When the (100) surface plane of BaPt3As in Cmcm, no. 63 (12.7 Å film) is calculated with r²SCAN, the DOS near E_F (about ±0.2 eV) is 0.326 states/eV per atom. We ran HSE on a (101) film of Ca4PtAu (about 12 Å thick ({111} on the underlying cubic axes)) and found that its DOS near E_F (about ±0.2 eV) is 0.290 states/eV per atom. We ran HISS on the (100) surface of Ga2Al3O8 in C2/m (13.5 Å film) and found that its DOS near E_F (about ±0.2 eV) is 0.403 states/eV per atom. We ran vdW-DF3-opt1 on Y2ScGe2 in P4/mbm, no. 127 and found that its DOS near E_F (about ±0.2 eV) is 0.795 states/eV per atom. We ran GGA-PBEsol on the (110) surface plane of HfAuIn in I4/mmm, no. 139 (9.5 Å film) and found that its DOS near E_F (about ±0.2 eV) is 0.553 states/eV per atom. When Pd4AuCu in P4/mmm, no. 123 is calculated with MGGAC, the DOS near E_F (about ±0.2 eV) is 1.137 states/eV per atom. We ran GGA-PBEsol on the (10-10) surface plane of FeB4 in P6_3/mmc, no. 194 (7.4 Å film) and found that its DOS near E_F (about ±0.2 eV) is 0.311 states/eV per atom, its near-E_F spin polarization is 0.77 % and its maximum local spin moment is 1.100 Bohr magnetons. When the (110) surface of RuNi2Cu in P4/mmm (7.3 Å film) is calculated with DFT-LDA (remark: doubtful), the DOS near E_F (about ±0.2 eV) is 1.361 states/eV per atom.